Calculated properties

## orthorhombic Ag3Sn, isolated La impurity
r²SCAN results
remark: it replaces Ag; with a chemical potential of 0.0 eV for the replaced atom
heat of solution with respect to the pure elemental solute: -0.66 eV

## Sc2Rh5ZnB2 (P4/mbm), dilute Hf solute
r²SCAN results
remark: it replaces Sc; with a chemical potential of -2.9 eV for the replaced atom
heat of solution with respect to the pure elemental solute: -2.83 eV

## MnP-type PdGe (Pnma, no. 62), isolated Ga impurity
r²SCAN results
remark: it replaces Ge; with a chemical potential of -0.11 eV for the replaced atom
heat of solution with respect to the pure elemental solute: -0.65 eV

## Nb3GaC (Cmcm, no. 63), isolated Sr impurity
r²SCAN results
remark: it replaces Nb; with a chemical potential of -0.49 eV for the replaced atom
heat of solution with respect to the pure elemental solute: 3.62 eV

## CePd2Si2 (I4/mmm, no. 139), isolated Ca impurity
r²SCAN results
remark: it replaces Ce; with a chemical potential of -2.6 eV for the replaced atom
heat of solution with respect to the pure elemental solute: -1.86 eV

## Mg2CoRh5B2 (P4/mbm, no. 127), dilute O atom occupying a B lattice site
r²SCAN results
remark: with a chemical potential of -1.53 eV for the replaced atom
heat of solution with respect to the pure elemental solute: -0.21 eV

## β-Ta2N, dilute La atom occupying a Ta lattice site
r²SCAN results
remark: with a chemical potential of -0.39 eV for the replaced atom
heat of solution with respect to the pure elemental solute: 2.75 eV

## θ-CuAl2, isolated Ti impurity
r²SCAN results
remark: it replaces Al; with a chemical potential of 0.0 eV for the replaced atom
heat of solution with respect to the pure elemental solute: -0.43 eV